First-principles data

| Compound | Case | Method | Remark | Result |
|---|---|---|---|---|
| commensurately grown Si<sub>0.5</sub>Ge<sub>0.5</sub> on the (001) surface of silicon | Si atom (bonded to 2 Si at 2.35 to 2.48 Å and 1 Ge at 2.40 Å; 2.1 Å from the defect's centre; 6.3 Å into the Si0.5Ge0.5 from the interface) at a Ge vacancy (charge 0; 4.9 Å into the Si0.5Ge0.5 from the interface) in a stack | PBEsol ΔSCF on HSE06 geometries | atoms' shifts narrowly missed their lab check; one small model of the interface; the frozen core made Si's shifts 12% too large in test molecules | Si 2p core-level shift relative to the same atom in the defect-free structure -0.10 eV; Si 2p core-level shift in the initial-state approximation, with respect to the same atom in the absence of the defect 0.30 eV; contribution of final-state screening to the silicon 2p XPS shift compared with the same atom without the defect -0.40 eV |
| HfO<sub>2</sub> on SiO<sub>2</sub> (both amorphous) | Si atom (bonded to 4 O at 1.61 to 1.67 Å; 3.8 Å from the defect's centre; 0.8 Å into the amorphous SiO2 from the interface) at interstitial O (charge +2; 1.8 Å into the amorphous HfO2 from the interface) in a stack | r²SCAN ΔSCF on HSE06 geometries | atoms' shifts narrowly missed their lab check; one small model of the interface; includes a wider rearrangement of the stack; atoms move off their sites; the frozen core made Si's shifts 12% too large in test molecules | Si 2p core-level shift relative to the same atom in the defect-free structure 0.63 eV |
| SiO2 on the polar faces of GaN | Si atom (bonded to 3 O at 1.60 to 1.72 Å and 1 N at 1.73 Å; 1.5 Å from the defect's centre; 1.0 Å into the amorphous SiO2 from the interface at the N face (000-1) of GaN) at an O vacancy (charge +2; 1.7 Å into the amorphous SiO2 from the interface at the N face (000-1) of GaN) in a stack | r²SCAN ΔSCF on HSE06 geometries | atoms' shifts narrowly missed their lab check; one small model of the interface; atoms move off their sites; the frozen core made Si's shifts 12% too large in test molecules | Si 2p core-level shift with respect to the mean binding energy in the interior of a-SiO<sub>2</sub> without the defect 1.33 eV |
| Hf<sub>0.5</sub>Zr<sub>0.5</sub>O<sub>2</sub> on SiO<sub>2</sub> (both amorphous) | Si atom (bonded to 3 O at 1.53 to 1.55 Å; 2.0 Å from the defect's centre; 3.5 Å into the amorphous SiO2 from the interface) at an O vacancy (charge +2; 3.1 Å into the amorphous SiO2 from the interface) in a stack | HSE06 ΔSCF | atoms' shifts narrowly missed their lab check; one small model of the interface; includes a wider rearrangement of the stack; the frozen core made Si's shifts 12% too large in test molecules | Si 2p core-level shift with respect to the mean binding energy in the interior of a-SiO<sub>2</sub> without the defect 2.25 eV |